crystal  symmetry  experiment  method  calculated Eg [eV]
NaMgAs  P-6m2  -  DFT (LDA)  0.0
B2PN  Amm2  -  DFT-HSE06  1.0
BaPbF4  P4/mmm, tetragonal  -  N12-SX  5.5
1T-stannic selenide  -  band gap = 1.03 eV (n-type)  HSE06+D3(BJ)  1.3
CsNaTe  P4/nmm, tetragonal  -  B1WC  2.9
Hf2CSb  P63/mmc  -  HISS  0.0
chalcopyrite MgGeSb2  -  -  N12  0.3
Sr2CaAl3  P4/mmm  -  DFT-r2SCAN  0.0